Computed values

BeSe in F-43m, cleavage along the (100) plane, split across an interplanar gap of 1.29 Å, exposing selenium on one face and beryllium on the opposite face; PBEsol on rescaled r2SCAN geometries (remark: not checked against measurements); σ_max of the rigid traction–separation curve (estimated at the r²SCAN peak position) 32.0 GPa